Simulation summary

DFT-r2SCAN run on amorphous ternary oxide containing indium and gallium in a mole ratio of 1 to 2, Ga atom (neighbours O at 1.86, 1.89 and 1.92 Å; nearest metal Ga at 3.03 Å; 1.66 Å from the defect) with the most spin in its sphere at an O vacancy with one H 3.7 Å away (charge 0; as H on metal; the missing O was bonded to 3 Ga; the metals nearest to the vacant site are Ga at 1.7 Å, In at 2.2 Å, In at 2.3 Å, In at 3.0 Å and Ga at 3.4 Å) (remark: not checked against measurements; a learned potential made the glass; this method's Ga and In couplings were 30 to 70% too small in two measured radicals; the isotropic part lacks core polarization; this form is never the stable one in HSE06) finished: ⁶⁹Ga Fermi-contact hyperfine constant = 1988 MHz, ⁶⁹Ga hyperfine tensor principal component with the smallest absolute value = 1924 MHz, ⁶⁹Ga hyperfine coupling Ayy (intermediate-magnitude principal value) = 1927 MHz, ⁶⁹Ga hyperfine principal value (largest in magnitude) = 2114 MHz
HSE06 on r2SCAN geometries run on amorphous In-Ga-Zn oxide (In:Ga:Zn = 1:3:6), Ga atom (neighbours O at 1.81, 1.84, 1.87 and 1.87 Å; nearest metal Zn at 2.84 Å; 4.39 Å from the defect) at an O vacancy holding one H (charge 0; as H on metal; the missing O was bonded to 1 In, 1 Ga and 1 Zn; nearest metals Ga at 2.1 Å, Zn at 2.2 Å, In at 2.2 Å, Zn at 3.3 Å and Zn at 3.5 Å) (remark: not checked against measurements; a learned potential made the glass; it may ionize in a larger cell; this method's Ga and In couplings were 30 to 70% too small in two measured radicals; the isotropic part lacks core polarization; this form is never the stable one in HSE06) finished: ⁶⁹Ga Fermi-contact hyperfine constant = 69.2 MHz, ⁶⁹Ga hyperfine tensor principal component with the smallest absolute value = 66.5 MHz, ⁶⁹Ga hyperfine coupling Ayy (intermediate-magnitude principal value) = 66.8 MHz, ⁶⁹Ga hyperfine principal value (largest in magnitude) = 74.4 MHz
DFT-r2SCAN run on InGaZnO4 (amorphous, low density, 4.75 g/cm³), Ga atom (neighbours O at 1.81, 1.86, 1.87 and 1.89 Å; nearest metal Zn at 2.94 Å; 4.55 Å from the defect) at an O vacancy holding one H (charge 0; as H on metal; the missing O was bonded to 2 In and 1 Zn; nearest metals In at 2.1 Å, Zn at 2.5 Å, In at 2.5 Å, Zn at 2.6 Å and Zn at 3.7 Å) (remark: not checked against measurements; a learned potential made the glass; this method's Ga and In couplings were 30 to 70% too small in two measured radicals; the isotropic part lacks core polarization; this form is never the stable one in HSE06) finished: ⁶⁹Ga Fermi-contact hyperfine constant = 84.5 MHz, ⁶⁹Ga hyperfine tensor principal component with the smallest absolute value = 80.2 MHz, ⁶⁹Ga hyperfine coupling Ayy (intermediate-magnitude principal value) = 80.6 MHz, ⁶⁹Ga hyperfine principal value (largest in magnitude) = 92.8 MHz
DFT-r2SCAN run on amorphous In-Ga oxide (In:Ga = 1:1), Ga atom (neighbours O at 1.86, 1.90, 1.99 and 2.11 Å; nearest metal Ga at 2.92 Å; 1.92 Å from the defect) with the most spin in its sphere at an O vacancy with one H 3.1 Å away (charge 0; as H on metal; the missing O was bonded to 1 In and 2 Ga; the metals nearest to the vacant site are Ga at 1.9 Å, Ga at 2.2 Å, In at 2.2 Å, Ga at 2.6 Å and Ga at 3.5 Å) (remark: not checked against measurements; a learned potential made the glass; it may ionize in a larger cell; this method's Ga and In couplings were 30 to 70% too small in two measured radicals; the isotropic part lacks core polarization; this form is never the stable one in HSE06) finished: ⁶⁹Ga Fermi-contact hyperfine constant = 1880 MHz, ⁶⁹Ga hyperfine tensor principal component with the smallest absolute value = 1823 MHz, ⁶⁹Ga hyperfine coupling Ayy (intermediate-magnitude principal value) = 1826 MHz, ⁶⁹Ga hyperfine principal value (largest in magnitude) = 1990 MHz
DFT-r2SCAN run on a-In–Ga–Zn–O with cation ratio In:Ga:Zn = 1:3:2, Ga atom (neighbours O at 1.84, 1.84 and 1.87 Å; nearest metal Zn at 2.79 Å; 1.93 Å from the defect) with the most spin in its sphere at an O vacancy with one H 3.9 Å away (charge 0; as H on metal; the missing O was bonded to 2 Ga and 1 Zn; the metals nearest to the vacant site are Zn at 1.4 Å, Ga at 1.9 Å, Ga at 2.3 Å, Zn at 3.1 Å and Zn at 3.7 Å) (remark: not checked against measurements; a learned potential made the glass; this method's Ga and In couplings were 30 to 70% too small in two measured radicals; the isotropic part lacks core polarization; this form is never the stable one in HSE06) finished: ⁶⁹Ga Fermi-contact hyperfine constant = 1335 MHz, ⁶⁹Ga hyperfine tensor principal component with the smallest absolute value = 1263 MHz, ⁶⁹Ga hyperfine coupling Ayy (intermediate-magnitude principal value) = 1266 MHz, ⁶⁹Ga hyperfine principal value (largest in magnitude) = 1475 MHz